Relaxed structures from a DFT study of the etch step (*Ge)GeH3 + HF(g) → *GeH + GeH3F(g) (HF breaking the last Ge-Ge back bond) on Ge(111), with one H on each top Ge atom

They can include metastable forms, forms that only their symmetry keeps from distorting, and reference structures, such as a clean host or a free molecule. Many lattices were held, and may come from another functional. Learned potentials proposed many of the starting structures, and made any amorphous part.

A slab (1 F, 55 Ge and 21 H atoms), relaxed in r2SCAN+rVV10 with the first 27 atoms held:
77
Lattice="11.9997 0 0 -5.9999 10.3921 0 0 0 27.5" pbc="T T F"
H 0 0 6
H 4 0 6
H 8 0 6
H -2 3.464 6
H 2 3.464 6
H 6 3.464 6
H -4 6.928 6
H 0 6.928 6
H 4 6.928 6
Ge 0 0 7.541
Ge 4 0 7.541
Ge 8 0 7.541
Ge -2 3.464 7.541
Ge 2 3.464 7.541
Ge 6 3.464 7.541
Ge -4 6.928 7.541
Ge 0 6.928 7.541
Ge 4 6.928 7.541
Ge 0 2.309 8.358
Ge 4 2.309 8.358
Ge 8 2.309 8.358
Ge -2 5.773 8.358
Ge 2 5.773 8.358
Ge 6 5.773 8.358
Ge -4 9.237 8.358
Ge 0 9.237 8.358
Ge 4 9.237 8.358
Ge -0.002 2.307 10.795
Ge 4.001 2.308 10.797
Ge 8 2.307 10.795
Ge -2.001 5.774 10.791
Ge 2.003 5.773 10.798
Ge 5.998 5.771 10.797
Ge -4 9.234 10.793
Ge 0 9.236 10.795
Ge 4 9.236 10.796
Ge 2 1.151 11.609
Ge 6.002 1.151 11.616
Ge 10 1.151 11.619
Ge 0 4.618 11.604
Ge 4.001 4.615 11.627
Ge 8.002 4.618 11.608
Ge -1.999 8.081 11.612
Ge 2 8.082 11.617
Ge 6.002 8.081 11.613
Ge -0.015 4.626 14.046
Ge 8 4.618 14.048
Ge 2.001 1.137 14.052
Ge 6.003 1.154 14.059
Ge 9.999 1.151 14.064
Ge 4.016 4.623 14.079
Ge -2 8.083 14.056
Ge 2.01 8.076 14.062
Ge 5.996 8.075 14.057
Ge 1.99 3.459 14.799
Ge 9.997 3.462 14.845
Ge -3.997 6.924 14.842
Ge 0.002 6.93 14.848
Ge 5.999 10.385 14.848
Ge 6.017 3.458 14.859
Ge 4.004 6.927 14.885
Ge -1.994 10.39 14.851
Ge 2.001 10.386 14.852
H 8 0 16.402
H 1.908 3.447 16.367
H -1.998 3.471 16.395
H 6.055 3.458 16.402
H -3.987 6.917 16.392
H -0.004 6.916 16.397
H -5.984 10.39 16.398
H -1.998 10.391 16.4
Ge 4.025 7.017 17.305
H 3.191 3.475 17.368
H 3.974 8.488 17.719
H 5.302 6.384 17.847
F 3.933 3.507 17.933
H 2.805 6.299 17.875

A slab (1 F, 55 Ge and 21 H atoms), relaxed in r2SCAN+rVV10 with the first 27 atoms held:
77
Lattice="11.9997 0 0 -5.9999 10.3921 0 0 0 27.5" pbc="T T F"
H 0 0 6
H 4 0 6
H 8 0 6
H -2 3.464 6
H 2 3.464 6
H 6 3.464 6
H -4 6.928 6
H 0 6.928 6
H 4 6.928 6
Ge 0 0 7.541
Ge 4 0 7.541
Ge 8 0 7.541
Ge -2 3.464 7.541
Ge 2 3.464 7.541
Ge 6 3.464 7.541
Ge -4 6.928 7.541
Ge 0 6.928 7.541
Ge 4 6.928 7.541
Ge 0 2.309 8.358
Ge 4 2.309 8.358
Ge 8 2.309 8.358
Ge -2 5.773 8.358
Ge 2 5.773 8.358
Ge 6 5.773 8.358
Ge -4 9.237 8.358
Ge 0 9.237 8.358
Ge 4 9.237 8.358
Ge -0.001 2.311 10.794
Ge 4.002 2.311 10.79
Ge 8 2.31 10.793
Ge -1.999 5.774 10.794
Ge 1.998 5.775 10.795
Ge 6.001 5.781 10.798
Ge -4.003 9.236 10.797
Ge 0.001 9.238 10.794
Ge 4.003 9.236 10.8
Ge 2.003 1.156 11.601
Ge 6.001 1.155 11.608
Ge 10.001 1.155 11.611
Ge 0 4.619 11.613
Ge 4.002 4.619 11.603
Ge 8.001 4.619 11.608
Ge -1.999 8.083 11.609
Ge 2.001 8.083 11.617
Ge 6.001 8.085 11.643
Ge 2.009 1.16 14.039
Ge 6.002 1.155 14.05
Ge 4.004 4.613 14.043
Ge 8.002 4.618 14.05
Ge 10 1.159 14.055
Ge 0.001 4.621 14.057
Ge -1.997 8.084 14.052
Ge 2 8.082 14.062
Ge 6.002 8.083 14.098
Ge 0.012 0.02 14.836
Ge 4.003 0.001 14.835
Ge 8.002 0.002 14.842
Ge -1.999 3.466 14.845
Ge 2.004 3.465 14.836
Ge 6.005 3.464 14.838
Ge 3.994 6.913 14.842
Ge -3.986 6.921 14.851
Ge 0.001 6.928 14.85
H 4.001 0.003 16.386
H 7.993 0.009 16.392
H 0.051 0.086 16.386
H -1.999 3.463 16.396
H 2.015 3.457 16.386
H 6.003 3.463 16.389
H -3.955 6.9 16.4
H 0.003 6.929 16.401
H 3.963 6.857 16.384
H 3.975 9.318 17.671
H 6.191 8.087 17.756
Ge 4.969 8.554 18.539
F 4.147 7.102 19.062
H 5.333 9.301 19.816

A slab (1 F, 55 Ge and 21 H atoms), relaxed in r2SCAN+rVV10 with the first 27 atoms held:
77
Lattice="11.9997 0 0 -5.9999 10.3921 0 0 0 27.5" pbc="T T F"
H 0 0 6
H 4 0 6
H 8 0 6
H -2 3.464 6
H 2 3.464 6
H 6 3.464 6
H -4 6.928 6
H 0 6.928 6
H 4 6.928 6
Ge 0 0 7.541
Ge 4 0 7.541
Ge 8 0 7.541
Ge -2 3.464 7.541
Ge 2 3.464 7.541
Ge 6 3.464 7.541
Ge -4 6.928 7.541
Ge 0 6.928 7.541
Ge 4 6.928 7.541
Ge 0 2.309 8.358
Ge 4 2.309 8.358
Ge 8 2.309 8.358
Ge -2 5.773 8.358
Ge 2 5.773 8.358
Ge 6 5.773 8.358
Ge -4 9.237 8.358
Ge 0 9.237 8.358
Ge 4 9.237 8.358
Ge -0.003 2.306 10.798
Ge 4 2.309 10.794
Ge 8.005 2.303 10.797
Ge -1.999 5.768 10.794
Ge 2 5.77 10.794
Ge 6.001 5.768 10.794
Ge -4 9.236 10.792
Ge -0.003 9.237 10.792
Ge 3.999 9.24 10.796
Ge 2.002 1.153 11.609
Ge 6.001 1.153 11.609
Ge 10.003 1.151 11.64
Ge 0.003 4.614 11.615
Ge 4.002 4.617 11.618
Ge 8.001 4.612 11.613
Ge -2.001 8.077 11.608
Ge 1.999 8.079 11.601
Ge 6 8.078 11.602
Ge 2.007 1.15 14.049
Ge 5.999 1.149 14.05
Ge -2.001 8.075 14.049
Ge 1.996 8.074 14.04
Ge 6.005 8.074 14.043
Ge 10.003 1.145 14.094
Ge -0.002 4.608 14.059
Ge 4.002 4.611 14.066
Ge 8.005 4.605 14.057
Ge 2.001 3.455 14.849
Ge 0 6.918 14.835
Ge 4.001 6.929 14.839
Ge 8.002 6.915 14.839
Ge -5.982 10.377 14.84
Ge -1.997 10.383 14.837
Ge 1.991 10.377 14.841
Ge -1.996 3.458 14.866
Ge 6.006 3.455 14.851
H 2.003 3.446 16.399
H 6.012 3.447 16.401
H -1.993 3.482 16.412
H -3.994 6.924 16.39
H 0.005 6.928 16.386
H -5.929 10.354 16.388
H -1.994 10.381 16.387
H 1.947 10.352 16.389
Ge 4.003 7.033 17.259
H 4.002 8.513 17.685
H 4.017 10.321 17.838
F 10.02 0.853 17.934
H 2.757 6.398 17.872
H 5.252 6.401 17.868

A slab (1 F, 55 Ge and 21 H atoms), relaxed in r2SCAN+rVV10 with the first 27 atoms held:
77
Lattice="11.9997 0 0 -5.9999 10.3921 0 0 0 27.5" pbc="T T F"
H 0 0 6
H 4 0 6
H 8 0 6
H -2 3.464 6
H 2 3.464 6
H 6 3.464 6
H -4 6.928 6
H 0 6.928 6
H 4 6.928 6
Ge 0 0 7.541
Ge 4 0 7.541
Ge 8 0 7.541
Ge -2 3.464 7.541
Ge 2 3.464 7.541
Ge 6 3.464 7.541
Ge -4 6.928 7.541
Ge 0 6.928 7.541
Ge 4 6.928 7.541
Ge 0 2.309 8.358
Ge 4 2.309 8.358
Ge 8 2.309 8.358
Ge -2 5.773 8.358
Ge 2 5.773 8.358
Ge 6 5.773 8.358
Ge -4 9.237 8.358
Ge 0 9.237 8.358
Ge 4 9.237 8.358
Ge 0.003 2.312 10.795
Ge 4 2.312 10.796
Ge 8.004 2.31 10.794
Ge -1.995 5.778 10.793
Ge 2.004 5.774 10.796
Ge 6 5.776 10.796
Ge -3.997 9.241 10.795
Ge 0.006 9.237 10.793
Ge 4.004 9.24 10.795
Ge 2.003 1.156 11.618
Ge 6.003 1.154 11.606
Ge 10.005 1.156 11.616
Ge 0.003 4.621 11.612
Ge 4.003 4.619 11.623
Ge 8.005 4.621 11.603
Ge -1.995 8.087 11.613
Ge 2.007 8.082 11.614
Ge 6.005 8.085 11.614
Ge 6.011 1.139 14.048
Ge 8.023 4.631 14.045
Ge 2.008 1.162 14.061
Ge 10.01 1.154 14.059
Ge 0.005 4.621 14.052
Ge 3.99 4.626 14.074
Ge -1.99 8.092 14.055
Ge 2.015 8.073 14.056
Ge 5.998 8.081 14.057
Ge 0.012 -0.001 14.846
Ge -1.989 3.464 14.844
Ge 6.018 3.462 14.793
Ge -3.991 6.938 14.839
Ge 0.007 6.929 14.842
Ge 2.014 10.384 14.841
Ge 4.007 0.006 14.851
Ge 1.994 3.464 14.862
Ge 4.01 6.929 14.887
H 0.014 0.001 16.396
H 4.02 0.009 16.4
H 6.098 3.441 16.361
H -1.989 3.469 16.393
H 1.966 3.46 16.405
H -3.981 6.926 16.388
H 0.004 6.926 16.391
H 2.006 10.388 16.39
Ge 4.015 6.977 17.313
H 4.827 3.453 17.403
H 5.252 6.253 17.839
H 4.061 8.435 17.767
H 2.757 6.31 17.854
F 4.107 3.526 17.992

A slab (1 F, 55 Ge and 21 H atoms), relaxed in r2SCAN+rVV10 with the first 27 atoms held:
77
Lattice="11.9997 0 0 -5.9999 10.3921 0 0 0 27.5" pbc="T T F"
H 0 0 6
H 4 0 6
H 8 0 6
H -2 3.464 6
H 2 3.464 6
H 6 3.464 6
H -4 6.928 6
H 0 6.928 6
H 4 6.928 6
Ge 0 0 7.541
Ge 4 0 7.541
Ge 8 0 7.541
Ge -2 3.464 7.541
Ge 2 3.464 7.541
Ge 6 3.464 7.541
Ge -4 6.928 7.541
Ge 0 6.928 7.541
Ge 4 6.928 7.541
Ge 0 2.309 8.358
Ge 4 2.309 8.358
Ge 8 2.309 8.358
Ge -2 5.773 8.358
Ge 2 5.773 8.358
Ge 6 5.773 8.358
Ge -4 9.237 8.358
Ge 0 9.237 8.358
Ge 4 9.237 8.358
Ge 0 2.314 10.798
Ge 4.003 2.306 10.793
Ge 8.002 2.308 10.795
Ge -1.996 5.77 10.798
Ge 1.999 5.772 10.797
Ge 6.004 5.774 10.794
Ge -3.998 9.234 10.793
Ge 0.001 9.236 10.793
Ge 4.003 9.238 10.794
Ge 2.002 1.151 11.605
Ge 6.003 1.152 11.612
Ge 10.004 1.154 11.617
Ge 0.004 4.619 11.636
Ge 4.005 4.616 11.604
Ge 8.003 4.616 11.615
Ge -1.997 8.08 11.611
Ge 2.003 8.082 11.607
Ge 6.003 8.082 11.614
Ge 2.005 1.135 14.047
Ge 4.02 4.63 14.045
Ge 2.005 8.079 14.047
Ge 6.005 1.152 14.055
Ge 10.002 1.156 14.06
Ge -0.008 4.625 14.089
Ge 8.006 4.616 14.059
Ge -1.995 8.078 14.053
Ge 6.001 8.078 14.058
Ge 2.02 3.456 14.798
Ge 6.008 3.46 14.847
Ge -3.994 6.925 14.846
Ge -1.991 10.385 14.841
Ge 2.006 10.386 14.843
Ge 6.001 10.387 14.847
Ge 9.997 3.457 14.867
Ge 0.008 6.94 14.859
Ge 4.002 6.93 14.862
H 2.082 3.412 16.365
H 9.983 3.446 16.413
H 6.003 3.456 16.397
H -3.989 6.928 16.395
H 0.01 6.97 16.404
H -5.984 10.388 16.396
H -1.993 10.385 16.391
H 2.001 10.386 16.393
H 0.914 4.164 17.287
Ge 3.981 6.893 17.282
F 0.232 4.571 17.777
H 2.75 6.13 17.768
H 5.239 6.2 17.802
H 3.932 8.317 17.83
